{"compound": "Th2Fe2In", "space_group": "No. 65", "method": "r2SCAN meta-GGA", "density of states at the Fermi level [per eV per atom]": 0.83}
{"compound": "Mg6PdPt2", "space_group": "P-3m1", "method": "r2SCAN meta-GGA", "density of states at the Fermi level [per eV per atom]": 0.34}
{"compound": "TaAl10", "space_group": "Fd-3m", "method": "r2SCAN meta-GGA", "density of states at the Fermi level [per eV per atom]": 0.37}
{"compound": "Sr2AuAl7", "space_group": "P4mm", "method": "r2SCAN meta-GGA", "density of states at the Fermi level [per eV per atom]": 0.26}
{"compound": "Y4PtSn8", "space_group": "No. 25", "method": "r2SCAN meta-GGA", "density of states at the Fermi level [per eV per atom]": 0.35}
{"compound": "IrIn6", "space_group": "No. 123", "method": "r2SCAN meta-GGA", "density of states at the Fermi level [per eV per atom]": 0.42}
{"compound": "Hf5ZnSn3", "space_group": "No. 193", "method": "r2SCAN meta-GGA", "density of states at the Fermi level [per eV per atom]": 0.63}
{"compound": "BaAg2Al3", "space_group": "P6/mmm", "method": "r2SCAN meta-GGA", "density of states at the Fermi level [per eV per atom]": 0.32}
{"compound": "K2AgCuCl6", "space_group": "No. 12", "method": "r²SCAN+U+rVV10", "density of states at the Fermi level [per eV per atom]": 0.13}
{"compound": "CaScGe2", "space_group": "Amm2", "method": "r2SCAN meta-GGA", "density of states at the Fermi level [per eV per atom]": 0.57}
{"compound": "Ca2Cu3ZnSi4", "space_group": "No. 115", "method": "r2SCAN meta-GGA", "density of states at the Fermi level [per eV per atom]": 0.30}
{"compound": "Sc2AgIn3", "space_group": "Pmm2", "method": "r2SCAN meta-GGA", "density of states at the Fermi level [per eV per atom]": 0.56}
{"compound": "Ca3TaO6", "space_group": "No. 148", "method": "r2SCAN meta-GGA", "density of states at the Fermi level [per eV per atom]": 0.75}
{"compound": "NbW4Mo3", "space_group": "No. 47", "method": "r2SCAN meta-GGA", "density of states at the Fermi level [per eV per atom]": 0.42}
{"compound": "ZrMnNi", "space_group": "No. 38", "method": "r2SCAN meta-GGA", "density of states at the Fermi level [per eV per atom]": 0.61}
{"compound": "Zr2Co3Si4", "space_group": "No. 64", "method": "r2SCAN meta-GGA", "density of states at the Fermi level [per eV per atom]": 0.46}